Calculated properties

r²SCANh predicts that cubic Cs2CdSnBr6 (cesium cadmium tin bromide) in Fm-3m has a calculated bandgap of 2.0 eV.
rVV10 predicts that rhombohedral Ge2InSbSe5 in R3m has an elastic stiffness c44 of 8.07 GPa and a Voigt-Reuss-Hill Poisson ratio ν_VRH of 0.344.
r²SCAN gives cubic intermetallic V6AgNi in Pm-3 an E_form of 0.1 eV per atom.
PBEsol+DMFT gives tetragonal Ti3CN2 in I4/mmm a largest long-lived d-shell local moment in the paramagnetic state of 0.075 μ_B, a largest instantaneous d-electron local moment of 1.476 μ_B and a mass enhancement factor of 1.143.
r²SCAN predicts that half-Heusler VCoSn has an elastic stiffness c44 of 49.91 GPa, a Voigt-Reuss-Hill Poisson ratio ν_VRH of 0.327, a longitudinal sound speed in the polycrystalline material of 5.593 km s⁻¹, a transverse acoustic velocity v_T in polycrystalline form of 2.833 km s⁻¹ and a Debye temperature from elastic constants of 375.6 K.
r²SCAN predicts that trigonal HgCuSe2 (mercury copper selenide) in P3m1 has a min. optical phonon freq. at Γ (imag. as negative) of 13.81 cm⁻¹.
LDA gives rhombohedral Rb2AuI (rubidium gold iodide) in R-3m a mean atomic volume of 41 Å³ per atom.
SevenNet-0 (machine-learned potential) predicts that tetragonal intermetallic TaWRu3Co3 in P4mm has an elastic stiffness c44 of 85.31 GPa, a Voigt-Reuss-Hill Poisson ratio ν_VRH of 0.402, a longitudinal sound speed in the polycrystalline material of 5.044 km s⁻¹, a transverse acoustic velocity v_T in polycrystalline form of 2.039 km s⁻¹ and a Debye temperature from elastic constants of 289.6 K.
GGA-PBEsol predicts that orthorhombic Ca2VO3 (calcium vanadium oxide) in Immm has an incompressibility of 137 GPa.
vdW-DF-cx predicts that rhombohedral intermetallic PdAu2Zn2 in R-3m (under 6 GPa) has a DOS within ~0.2 eV of E_F of 0.215 states/eV per atom.
LDA predicts that monoclinic intermetallic Ni2Pt2Al in C2/m has a calculated bandgap of 0.0 eV.
BEEF-vdW gives tetragonal ScAl2N3 (scandium aluminum nitride) in I-4m2 ([001] axis strained uniaxially by +2%) an elastic strain energy of 2.115 meV/atom and a tension-positive uniaxial stress of 2.995 GPa.
GGA-PBEsol gives A15 V3Au in Pm-3n (biaxially strained by +2.4% in the (001) plane, cell otherwise fixed) a min. optical phonon freq. at Γ (imag. as negative) of 73.03 cm⁻¹.
r²SCAN gives monoclinic Rb2Na4Ag2S3O in Pm (remark: doubtful) a hole conductivity effective mass (directional harmonic mean) of 8.041 m0.
GGA-PBEsol predicts that rhombohedral GdAuF6 (gadolinium gold fluoride) in R-3 (remark: doubtful) has a mean atomic volume of 18 Å³ per atom.
r²SCAN+D3(BJ)-ATM gives tetragonal Cs2PoI6 in I4/m (biaxial ε_∥ = +1.5%, (001) plane) a calculated minimum direct band gap of 2.122 eV.